Formula	Symmetry	System	Method	Remark	Isotropic ¹⁹⁵Pt hyperfine coupling a [MHz]
diamond cubic Si	Fd-3m	Pt on Si's site next to interstitial O, charge +1, spin 1/2, about Cs symmetry, nucleus: Pt with 4 Si at 2.33 to 2.37 Å, part of the defect and with the most spin	DD-PBE0 on HSE06 geometries	transition-metal guests' couplings missed their lab check; probably depends on the cell's size; much of the isotropic part may be the PAW potential's error; the orbital term is left out, and may be large	-231